Calculated properties

At the r2SCAN on HSE06 geometries level, Y on Si's site in β-Si3N4 (P63/m) (charge -2, spin 1/2, about Cs symmetry, nucleus: Si with 4 N at 1.71 to 1.74 Å, 4.63 Å from the atom with the most spin) (remark: this charge is never the stable one; the isotropic part lacks core polarization) shows a Si-29 contact hyperfine constant of -107 MHz and an axial component b of the ²⁹Si hyperfine tensor (A∥ = a + 2b) of -5.18 MHz.